DFT results

ordered Sn0.25Ge0.5Si0.25O2 (No. 44), P = 12 GPa / DFT (r2SCAN) / volume 9.2 Å³ per atom
RbCuAlN2 (P-4m2), -1% biaxial strain in the (001) plane / AM05 / density of states within about 0.2 eV of the Fermi level 0.559 states/eV per atom / spin polarisation near the Fermi level 22.09 % / largest spin moment on one atom 0.244 μB
Sn2Al (No. 139), uniaxial [110] strain of -3% / DFT (PBE) / density of states within about 0.2 eV of the Fermi level 0.533 states/eV per atom / uniaxial stress, positive in tension 0.325 GPa
SnNCl (No. 156), uniaxial [1-100] strain of -2% / HSE06@PBE / calculated band gap 1.97 eV
GaSc2BN4 (No. 6), with the lattice vectors of GaAl2BN4 / DFT (r2SCAN) / hole mass (harmonic mean over directions) 1.354 m_e
HfTi4C2N3 (No. 160), (0001)-plane biaxial strain: -1% / GFN1-xTB (tight binding) / volume 9.6 Å³ per atom
Cu2Te (Imm2) / DFT (PBE) / formation energy 0.10 eV per atom [lab value: Cu2Te (hexagonal, P6/mmm): formation enthalpy -41.8 kJ/mol (298 K)]
SiGe (R3m), +1% biaxial strain in the (0001) plane / Tersoff (force field) / energy relative to the unstrained cell 2.614 meV/atom / mean in-plane stress, positive in tension 1.940 GPa
ordered In0.5Al0.5N (No. 156), uniaxially strained by +3% along [0001], zero transverse strain / HSE06@PBE / calculated smallest direct gap 1.614 eV [lab value: In0.5Al0.5N (alloy, wurtzite, P63mc): optical gap 2.56 eV (film, sputtered on sapphire, degenerate n-type 10^20-10^21 cm-3, Burstein-Moss shifted)]
ordered MoReS2.5Se1.5 (No. 6), uniaxial [010] strain of -0.8% / DFT (LDA) / density of states within about 0.4 eV of the Fermi level 0.407 states/eV per atom
TiTa3Co8 (No. 115) / MACE-MPA-0 (machine-learned potential) / bulk modulus 224 GPa
WMo2CrN4 (No. 156) / MACE-MPA-0 (machine-learned potential) (remark: without LO-TO splitting) / highest zone-center phonon frequency 616 cm⁻¹
AsAlNP (No. 160) / DFT (LDA) / elastic constant C44 54.29 GPa
BAl3N4 (No. 12) / DFT (PBEsol) / mean distance from the B site to its 3 nearest neighbours 1.575 Å
ordered Sn0.5Ge0.5Te2 (No. 36) / DFT (PBE) (remark: doubtful: it includes the strain energy of another functional's geometry) / formation energy -0.05 eV per atom
SnSe2, ultrathin sheet, biaxially strained in plane by +6% / DFT (PBE) / hole mass (harmonic mean over directions) 1.789 m_e / energy relative to the unstrained cell 62.06 meV/atom / mean in-plane stress, positive in tension 3.277 N/m